Simulation summary

In2Ga2P3As in Amm2 by DFT (LDA) → CBM effective mass 0.05 m0